Formula, Space group, Case, Method, Remark, Result
calcium gold phosphide (Ca2AuP), #160, -, DFT-HSE06, -, E_form -0.91 eV atom⁻¹
Cr3Ir13, Amm2, -, PBEsol+DMFT, -, maximum PM-phase persistent d-shell moment 0.889 Bohr magnetons; largest instantaneous d-shell moment m_inst 2.275 Bohr magnetons; quasiparticle mass enhancement 1/Z 1.341
silver vanadium sulfide (AgVS2), #160, -, DFT (LDA), doubtful: it includes the strain energy of another functional's geometry, E_form -0.66 eV atom⁻¹
C10H20MgO12, #2, under 1.5 GPa, PET-OMat-S+D3(BJ) (machine-learned potential), without LO-TO splitting, highest Γ-point phonon frequency 3515 cm⁻¹
FeCo2Ga3 intermetallic, #123, -, WC, -, net magnetization 0.03 μ_B/atom
Nb3S4Se2, #156, -, rSCAN, doubtful: it includes the strain energy of another functional's geometry, E_form -1.14 eV atom⁻¹
Na2Li2TiS2O2, #12, -, MACE-MPA-0 (machine-learned potential), -, V/N 14.2 Å^3/atom
BeNaAgSiSe4, #82, "I-4 configuration, 33% heteroatomic pairs", SOGGA, -, computed band-gap energy 0.82 eV